PBEsol on HSE06 geometries predicts that a Sn–N defect pair (Sn_Hf–N_O) in monoclinic HfO₂ (charge +2, spin 1/2, on the O site with 3 Hf at a mean 2.08 Å, about C1 symmetry, nucleus: O with 1 N at 1.39 Å and 3 Hf at 2.25 to 2.28 Å, 1.39 Å from the atom with the most spin) has an isotropic hyperfine parameter a for ¹⁷O of -6.59 MHz, an anisotropic part b of the ¹⁷O hyperfine interaction (A∥ = a_iso + 2b) of -22.2 MHz, a C_Q(¹⁷O) of -10.6 MHz and a spin density integrated over the atom's Voronoi cell of 0.127 electrons.